Within DFT-HSE06, Al3 Hf1 Zn3 (R-3m) is found to have a N(E) within ~0.4 eV of E_F of 0.253 states/eV per atom, a polycrystalline shear modulus in the Voigt-Reuss-Hill approximation of 54.72 GPa, a Young's modulus (Voigt–Reuss–Hill average) of 134.6 GPa, a C11 of 187.7 GPa, a C12 of 46.08 GPa and a C13 of 33.87 GPa.
Fe8Al (I4/mmm) was studied in r²SCAN+rVV10, where its N(E) within ~0.4 eV of E_F equals 0.696 states/eV per atom, its spin polarization ratio near the Fermi energy equals -48.93 % and its maximum spin magnetic moment on a single atom equals 2.720 μ_B.
A neutral Al vacancy in Zr3CuAl3Ge2 (P-62m) (27-atom cell) was studied in DFT-HSE06, where its N(E) within ~0.4 eV of E_F equals 0.387 states/eV per atom.
Within DFT-PBEsol, WPt6Ni (P4/mmm) is found to have a N(E) within ~0.4 eV of E_F of 1.057 states/eV per atom.
Cd substituting for Ag in Pd5AgP (P4/mmm) (1 in 4) was studied in r²SCAN+SOC, where its N(E) within ~0.4 eV of E_F equals 0.459 states/eV per atom.
In1 N2 Zr4 (Cmcm) was studied in HISS, where its N(E) within ~0.4 eV of E_F equals 0.291 states/eV per atom.
Within DFT-PBEsol, a Si substitutional on Sb in Rh1 Sb1 Zn1 (F-43m) (1 in 8) is found to have a N(E) within ~0.4 eV of E_F of 0.536 states/eV per atom.
Within DFT-PBEsol, a Pd substitutional on Ni (next to 6 Fe and 6 Ni) in Fe2 Ni7 (P-31m) (1 in 21) is found to have a N(E) within ~0.4 eV of E_F of 1.117 states/eV per atom, a spin polarization ratio near the Fermi energy of -55.28 %, a total spin moment m_s of the cell of 28.97 μ_B and a maximum spin magnetic moment on a single atom of 2.648 μ_B.
Ag1 Bi1 Ni3 Pd3 (Amm2) was studied in r²SCAN+rVV10, where its N(E) within ~0.4 eV of E_F equals 0.821 states/eV per atom, its spin polarization ratio near the Fermi energy equals -50.34 %, its maximum spin magnetic moment on a single atom equals 0.508 μ_B and its alloy formation enthalpy from the P4/mmm parent compounds Pd6AgBi and Ni6AgBi equals 41.54 meV/atom.
A W substitutional on Sc in NiAs-type ScTe (12.5% W) was studied in HSE12s, where its N(E) within ~0.4 eV of E_F equals 0.524 states/eV per atom.
A Br substitutional on Te (next to 1 Ti and 2 Zr) in Hf1 Te8 Ti1 Zr2 (P2/m) (1 in 16) was studied in rVV10, where its N(E) within ~0.4 eV of E_F equals 0.450 states/eV per atom.
A neutral Sr vacancy in Au3 Ga6 Sr2 (P31m) (33-atom cell) was studied in DFT-r2SCAN, where its N(E) within ~0.4 eV of E_F equals 0.393 states/eV per atom.